Computed values

Crystal  Symmetry  System  Theory  Remark  Formation energy [eV]
Mo4SSe3Te4  P1, #1  neutral V_Te defect (site 4 of 4), 24-atom cell, from the pure elements  PET-OMat-S (machine-learned potential)  doubtful: it includes the strain energy of another functional's geometry  2.16
Mg3In intermetallic  P6_3/mmc, #194  neutral Mg_In defect, 24-atom cell, In-rich  SevenNet-0 (machine-learned potential)  -  0.42
Ba2Au3Ge (barium gold germanide)  Pmm2, #25  neutral Ge_Au defect (next to 1 Au and 2 Ge), 24-atom cell, from the pure elements  HSE06  doubtful: it includes the strain energy of another functional's geometry  0.26
Y4AuAg3 intermetallic  P4/mmm, #123  neutral Ag_i defect, 32-atom cell, from the pure elements  r2SCAN  doubtful  1.61
LaZnAl2Si  I4mm  neutral Si-on-Zn antisite, 25-atom cell, from the pure elements  AM05  doubtful: it includes the strain energy of another functional's geometry  0.06
CaMoSiO5  C2/c, #15  neutral V_O defect (site 3 of 3), 32-atom cell, from the pure elements  PBEsol  -  5.21
CsKNa2Te2 (cesium potassium sodium telluride)  P4mm, #99  neutral V_Cs defect, 24-atom cell, from the pure elements  PBEsol  -  2.89
TiPtTe4 (titanium platinum telluride)  P-3m1, #164  neutral V_Te defect (next to 3 Pt), 24-atom cell, from the pure elements  mBEEF  doubtful: it includes the strain energy of another functional's geometry  1.48
ZnInNO  Pmc2_1, #26  neutral V_O defect, 32-atom cell, from the pure elements  r2SCAN+D3(BJ)  -  3.93
CaRh6As4 (calcium rhodium arsenide)  P-6m2, #187  neutral H_i defect, 33-atom cell, from the pure elements  PBEsol  -  0.47
Ti2SnPtS8 (titanium tin platinum sulfide)  P3m1, #156  neutral Sn_S defect (site 5 of 8), 36-atom cell, from the pure elements  r2SCAN+rVV10  -  1.94
TiSn3S6Se2  P-3m1, #164  neutral V_Se defect, 36-atom cell, from the pure elements  r2SCAN+D3(BJ)  doubtful: it includes the strain energy of another functional's geometry  1.61